DFT results

With HSE06, we obtain for O7Pt2Sc2 in Fd-3m, No. 227 a calculated min. direct gap of 4.06 eV.
Calculations on PbCdO2 in C2/c with r2SCAN yield a calculated min. direct gap of 1.91 eV.
With HSE06, we obtain for DyK5O4 in Pmmn, No. 59 (remark: 4f levels left out) a calculated min. direct gap of 3.46 eV and a calculated E_gap with SO coupling of 3.43 eV.
Calculations on Ba2H6Mg in Fm-3m, No. 225 with HSE06 yield a calculated min. direct gap of 3.38 eV and a calculated E_gap with SO coupling of 3.38 eV.
Calculations on Sc2SeS2 in Immm with HSE06 yield a calculated min. direct gap of 2.59 eV, a calculated density of 3.39 g cm⁻³ and an E_hull (compound itself excluded from the hull) of 17 meV atom⁻¹.
Calculations on ilmenite-type LiO3Ta with HSE06 yield a calculated min. direct gap of 6.11 eV. When LiO3Ta (R3c) is measured, the smallest direct gap is 4.9 eV (298 K).
With HSE06, we obtain for Al3As3GaSb in Pmm2, No. 25 a calculated min. direct gap of 1.41 eV, a calculated E_gap with SO coupling of 1.33 eV, a calculated density of 4.24 g cm⁻³ and an E_hull (compound itself excluded from the hull) of 39 meV atom⁻¹.
With HSE06, we obtain for InKP2 in P2_12_12_1, No. 19 a calculated min. direct gap of 2.28 eV, a calculated E_gap with SO coupling of 1.74 eV, a calculated density of 3.15 g cm⁻³ and an E_hull (compound itself excluded from the hull) of 9 meV atom⁻¹.